We ran SCAN on As$_{2}$O$_{2}$S in P1, No. 1 (P1-ordered, unlike-pair fraction 44%) (remark: doubtful: it includes the strain energy of another functional's geometry) and found that its formation energy is -0.90 eV/atom. When Ag5In2Sn in I4/mmm is calculated with PET-OMat-S (machine-learned potential), the formation energy is 0.02 eV/atom. When In2BiAs in P-4m2 is calculated with DFT-LDA, the formation energy is -0.05 eV/atom. We ran SevenNet-l3i5 (machine-learned potential) on AlCuOTe in P4/nmm, No. 129 and found that its formation energy is -1.05 eV/atom.